When a single Mg adatom on diamond(111) passivated by one H per top-layer C atom is calculated with r2SCAN+rVV10, the distance to the nearest H atom (at the easiest hop's saddle) is 3.20 Å, the height above the clean surface's outermost atom (at the easiest hop's saddle) is 2.99 Å, the Bader charge (at the easiest hop's saddle) is 0.04 e and the magnitude of its Hirshfeld spin moment (at the easiest hop's saddle) is 0.00 μB.